DFT results

- tetragonal HfO(NO3)2 (hafnium oxynitrate) [No. 82]: r²SCAN+rVV10 E_form -1.25 eV atom⁻¹
- orthorhombic MnVSiO4 [No. 62]: r²SCAN+U E_form -2.54 eV atom⁻¹
- hexagonal Zr3Nb2Ge3 [No. 193]: r2SCAN E_form -0.80 eV atom⁻¹
- monoclinic SrCeBiAuO6 [No. 10]: r2SCAN E_form -2.12 eV atom⁻¹
- monoclinic Cu3Au6Ge3SiP5 [No. 7], spin polarization neglected: r²SCAN+rVV10 E_form -0.05 eV atom⁻¹
- rhombohedral MgCoAlGeO6 [No. 148]: r2SCAN E_form -2.26 eV atom⁻¹
- orthorhombic YZn2MoO6 [No. 29]: r2SCAN E_form -2.37 eV atom⁻¹
- monoclinic SnVO3F [No. 12]: r²SCAN+rVV10 E_form -2.29 eV atom⁻¹
- triclinic Co3Mn4SiO13(OH)3 [No. 1]: r²SCAN+rVV10 E_form -1.79 eV atom⁻¹
- SrVF4 [Cmc21]: r²SCAN+U E_form -3.59 eV atom⁻¹
- BiNbO4 [P21]: r2SCAN E_form -2.16 eV atom⁻¹
- Ni3Ta7O19 [P63/m]: r2SCAN E_form -2.62 eV atom⁻¹
- cubic Zr3Ni4Bi4 [No. 215]: r2SCAN E_form -0.41 eV atom⁻¹
- MgZrSe3 [I41/amd]: r²SCAN+rVV10 E_form -1.48 eV atom⁻¹
- monoclinic Ba11Fe6O8(AsO4)8 [No. 5]: r2SCAN E_form -2.21 eV atom⁻¹
- tetragonal Ag2ZnSb [No. 129]: r²SCAN+rVV10 E_form 0.13 eV atom⁻¹
- triclinic TaPt2B [No. 2]: r2SCAN E_form -0.60 eV atom⁻¹
- Ag5TiS4 [P-1]: r²SCAN+rVV10 E_form -0.47 eV atom⁻¹
- SnIrS4 [C2/m]: r²SCAN+rVV10 E_form -0.50 eV atom⁻¹
- triclinic HoGaBr6 [No. 2], spin polarization neglected: r²SCAN+rVV10 E_form -1.51 eV atom⁻¹
- Mn2VS3 [Pmmn]: r²SCAN+rVV10 E_form -1.18 eV atom⁻¹
- triclinic Sr2Zn2SiN4 [No. 2]: r2SCAN E_form -0.72 eV atom⁻¹
- ScCr2As2 [Pnma]: r²SCAN+rVV10 E_form -0.68 eV atom⁻¹
- RbBaNiIrO6 [R-3m]: HSE06 E_form -1.37 eV atom⁻¹
- monoclinic CuMgOF2 [No. 9]: r2SCAN E_form -2.37 eV atom⁻¹
- rhombohedral CeTh2P2N2 [No. 166]: r2SCAN E_form -1.80 eV atom⁻¹
- monoclinic BaMg3O4 [No. 8]: r2SCAN E_form -2.66 eV atom⁻¹
- tetragonal Co2CuAl3 [No. 123]: r2SCAN E_form -0.44 eV atom⁻¹
- hexagonal W2RuC [No. 187], spin polarization neglected: r2SCAN E_form -0.01 eV atom⁻¹
- Cu2FeRh3O7 [R3m]: HSE06 E_form -1.00 eV atom⁻¹
- monoclinic K4BN2Cl [No. 6], spin polarization neglected: r2SCAN E_form -0.95 eV atom⁻¹
- monoclinic La2NbAg [No. 13]: r2SCAN E_form -0.06 eV atom⁻¹